[PET-OMat-S (machine-learned potential)] ordered AlP0.4As0.6 (R3m, rhombohedral), +0.5% (0001) biaxial strain: strain-induced change in total energy = 0.529 meV/atom, mean biaxial stress (tension positive) = 0.775 GPa
[DFT-PBEsol] Co11Pd3 (P3m1, trigonal), +2.4% (0001) biaxial strain (remark: doubtful): strain-induced change in total energy = 17.55 meV/atom
[PET-OMat-S (machine-learned potential)] Mo2Re (Fmmm, orthorhombic), -2% (001) biaxial strain: strain-induced change in total energy = 17.82 meV/atom, mean biaxial stress (tension positive) = -9.639 GPa
[PBE+D3(BJ)] chalcopyrite ZnSnP2 (I-42d), -3% uniaxial strain along [001]: strain-induced change in total energy = 3.839 meV/atom, σ (uniaxial, tension positive) = -1.976 GPa
[SevenNet-0 (machine-learned potential)] TiMn4Al8 (I4/mmm, tetragonal), [110], [001] shear strain component = +2.25%: strain-induced change in total energy = 0.916 meV/atom, shearing stress (τ) = 0.894 GPa
[PET-OMat-S (machine-learned potential)] WMoN2 (P3m1), -3% biaxial strain in the (0001) plane: strain-induced change in total energy = 45.99 meV/atom, mean biaxial stress (tension positive) = -25.23 GPa
[PET-OMAD-S (machine-learned potential)] SnSi4C5 (R3m), +2.4% biaxial strain in the (10-10) plane, other dimensions held: strain-induced change in total energy = 19.33 meV/atom, mean biaxial stress (tension positive) = 10.78 GPa
[PET-MAD-S 1.6 (machine-learned potential)] Ag2CuAl (P3m1, trigonal), +0.8% strain applied along the [11-20] axis: strain-induced change in total energy = 0.319 meV/atom, σ (uniaxial, tension positive) = 0.796 GPa
[DFT-PBE] Ge5SiN8 (F-43m), +3% biaxial strain in the (111) plane: strain-induced change in total energy = 29.25 meV/atom, mean biaxial stress (tension positive) = 15.03 GPa
[PET-MAD-S 1.6 (machine-learned potential)] Pt3PdGe2Si2 (Pm, monoclinic), +1.5% (010) biaxial strain: strain-induced change in total energy = 3.351 meV/atom, mean biaxial stress (tension positive) = 2.323 GPa
[SevenNet-0 (machine-learned potential)] In5AlP6 (Cm), +1.5% uniaxial strain along [001]: strain-induced change in total energy = 1.140 meV/atom, σ (uniaxial, tension positive) = 0.976 GPa
[PET-OMat-S+D3(BJ) (machine-learned potential)] ordered TiSnS3.5Se0.5 (P3m1, trigonal), +1.6% strain applied along the [1-100] axis (remark: doubtful: the cells may differ in a second way, such as a distortion that only some of them made, so their differences needn't come from the stated change): strain-induced change in total energy = 1.896 meV/atom, σ (uniaxial, tension positive) = 1.781 GPa
[rSCAN] MgZnO2 (P3m1), +3% biaxial strain in the (0001) plane: strain-induced change in total energy = 11.95 meV/atom, mean biaxial stress (tension positive) = 5.055 GPa
[GFN1-xTB (tight binding)] wurtzite BeTe (P6_3mc, hexagonal), +1.5% strain applied along the [11-20] axis: strain-induced change in total energy = 2.249 meV/atom, σ (uniaxial, tension positive) = 2.236 GPa
[CHGNet 0.3.0 (machine-learned potential)] Nb2Mo5 (Fmmm, orthorhombic), -2% strain applied along the [100] axis: strain-induced change in total energy = 2.981 meV/atom, σ (uniaxial, tension positive) = -3.121 GPa
[PET-MAD-S 1.6 (machine-learned potential)] ordered Al0.75Ga0.25Bi (P-43m, cubic), +1% (001) biaxial strain: strain-induced change in total energy = 1.132 meV/atom, mean biaxial stress (tension positive) = 0.598 GPa
[DFT (r2SCAN)] In2AlAsSb2 (Imm2, orthorhombic), +3.6% (100) biaxial strain: strain-induced change in total energy = 24.94 meV/atom, mean biaxial stress (tension positive) = 3.455 GPa
[PET-OMat-S (machine-learned potential)] FeB-type TiSi (Pnma), -1.6% uniaxial strain along [010]: strain-induced change in total energy = 2.305 meV/atom, σ (uniaxial, tension positive) = -3.020 GPa
[PET-OMat-S (machine-learned potential)] Cu2PbO2 (C2/c), -0.75% biaxial strain in the (001) plane: strain-induced change in total energy = 0.425 meV/atom, mean biaxial stress (tension positive) = -0.587 GPa
[PBE+D3] K2NaAlF6 (Fm-3m), +2% biaxial strain in the (110) plane: strain-induced change in total energy = 2.345 meV/atom, mean biaxial stress (tension positive) = 1.669 GPa
[DFT (r2SCAN)] InS (Pnnm), +1.5% shear strain between [100] and [001]: strain-induced change in total energy = 0.349 meV/atom, shearing stress (τ) = 0.296 GPa
[CHGNet 0.3.0 (machine-learned potential)] Ti3MoSi8 (C222), +1% biaxial strain in the (001) plane, other dimensions held: strain-induced change in total energy = 2.541 meV/atom, mean biaxial stress (tension positive) = 2.676 GPa
[DFT-PBEsol] Ge9Si (R3m), +2.25% shear strain between [1-100] and [0001]: strain-induced change in total energy = 1.566 meV/atom, shearing stress (τ) = 0.919 GPa
[PET-MAD-S 1.6 (machine-learned potential)] Ni2AgSn (Fm-3m), +3% uniaxial strain along [111]: strain-induced change in total energy = 5.470 meV/atom, σ (uniaxial, tension positive) = 3.720 GPa
[PET-OMat-S (machine-learned potential)] Co3Ni4Cu3 (P3m1), -2% biaxial strain in the (0001) plane: strain-induced change in total energy = 11.34 meV/atom, mean biaxial stress (tension positive) = -8.515 GPa
[PET-OMat-S (machine-learned potential)] Sc2InN3 (C2/m, monoclinic), -1.5% strain applied along the [001] axis: strain-induced change in total energy = 2.501 meV/atom, σ (uniaxial, tension positive) = -4.481 GPa
[SevenNet-l3i5 (machine-learned potential)] L11 PdPt (R-3m, rhombohedral), [11-20], [0001] shear strain component = +3%: strain-induced change in total energy = 1.920 meV/atom, shearing stress (τ) = 1.321 GPa
[DFT-PBE] PdSe (P4_2/m, tetragonal), +3% biaxial strain in (001), no Poisson relaxation: strain-induced change in total energy = 20.76 meV/atom, mean biaxial stress (tension positive) = 5.087 GPa
[SevenNet-l3i5+D3(BJ) (machine-learned potential)] WSSe (R3m, rhombohedral), +0.75% (0001) biaxial strain: strain-induced change in total energy = 1.530 meV/atom, mean biaxial stress (tension positive) = 1.776 GPa
[rVV10] ordered WS0.5Se1.5 (P3m1, trigonal), +0.75% strain applied along the [1-100] axis: strain-induced change in total energy = 0.533 meV/atom, σ (uniaxial, tension positive) = 1.307 GPa
[PET-OMAD-S (machine-learned potential)] Ni3Cu3Sn2 (Pmm2), +1.5% shear strain between [010] and [001]: strain-induced change in total energy = 0.336 meV/atom, shearing stress (τ) = 0.558 GPa
[DFT-PBEsol] SnSi2O6 (C2, monoclinic), -1.6% (001) biaxial strain: strain-induced change in total energy = 1.822 meV/atom, mean biaxial stress (tension positive) = -0.973 GPa